- PbSi$_{2}$C$_{2}$Sn (P3m1): PET-OMat-S (machine-learned potential) (remark: doubtful: it includes the strain energy of another functional's geometry) E$_{form}$ 0.1 eV per atom
- CuPt (P4/mmm): GGA-PBEsol (remark: doubtful: it includes the strain energy of another functional's geometry) E$_{form}$ -0.1 eV per atom
- MgCd$_{2}$Te$_{3}$ (P3m1): GGA-PBEsol E$_{form}$ -0.5 eV per atom
- Sr$_{2}$HgP$_{2}$ (Ibam): PBE+D3 E$_{form}$ -0.8 eV per atom
- TiNiTe$_{4}$ (P2/m): GGA-PBEsol E$_{form}$ -0.4 eV per atom
- TiW$_{3}$CN$_{3}$ (P3m1): r²SCAN (remark: doubtful: it includes the strain energy of another functional's geometry) E$_{form}$ -0.5 eV per atom
- LaNi$_{2}$Zn (P6$_{3}$/mmc): GGA-PBEsol E$_{form}$ -0.3 eV per atom
- Fe$_{2}$CoPt$_{2}$Ru$_{3}$ (Pmm2): GGA-PBE (remark: doubtful: it includes the strain energy of another functional's geometry) E$_{form}$ 0.1 eV per atom
- Ga3InO6 (R3): MACE-MPA-0 (machine-learned potential) E$_{form}$ -1.9 eV per atom
- Zn2SSe (P3m1): LDA E$_{form}$ -0.4 eV per atom
- ZrTiC$_{2}$ (P2/m): optB86b-vdW E$_{form}$ -0.1 eV per atom
- HfMo$_{2}$WN$_{2}$ (P4mm): PET-OMat-S (machine-learned potential) E$_{form}$ -0.6 eV per atom
- W$_{4}$Se$_{3}$Te$_{5}$ (P3m1): LDA (remark: doubtful: it includes the strain energy of another functional's geometry) E$_{form}$ -0.3 eV per atom
- TaZrSi$_{2}$ (R-3m): GGA-PBEsol E$_{form}$ -0.4 eV per atom
- LaAlTa$_{2}$O$_{8}$ (C2): MACE-MPA-0 (machine-learned potential) E$_{form}$ -3.1 eV per atom
- SrCd2S3 (Cmmm): optB88-vdW E$_{form}$ -1.0 eV per atom
- Y$_{2}$Sc$_{3}$N$_{5}$ (C2/m): GGA-PBEsol E$_{form}$ -2.0 eV per atom
- Sc$_{2}$PtPdBi$_{2}$ (R3m): SevenNet-0 (machine-learned potential) E$_{form}$ -0.9 eV per atom
- MgCdZn$_{2}$O$_{4}$ (P3m1), P3m1 atomic arrangement with 10% mixed pairs: SevenNet-0 (machine-learned potential) E$_{form}$ -1.6 eV per atom
- CuIn$_{2}$SnO$_{6}$ (P-6m2): MACE-MPA-0 (machine-learned potential) E$_{form}$ -1.4 eV per atom
- Sn$_{2}$SbI (P3m1): GGA-PBE E$_{form}$ -0.2 eV per atom
- Ga$_{2}$NP (P3m1), P3m1 atomic arrangement with 38% mixed pairs: GGA-PBE E$_{form}$ -0.2 eV per atom
- CrNbN$_{2}$ (R-3m): PET-OMat-S (machine-learned potential) E$_{form}$ -0.7 eV per atom
- V2W3N5 (P-6m2): PET-MAD-S 1.6 (machine-learned potential) E$_{form}$ -0.7 eV per atom